Calculated properties

compound & space group & system & theory & energy relative to the P3m1 order with 20% unlike pairs [meV/atom] \\
\hline
Mg$_2$CdZnO$_4$ & P3m1, #156 & P3m1 ordered phase, 30% dissimilar pairs & GGA-PBE & 2.956 \\
In$_4$PAs$_2$Sb & P3m1, #156 & P3m1 ordered phase, 10% dissimilar pairs & PET-MAD-S 1.6+D3(BJ) (machine-learned potential) & -0.735 \\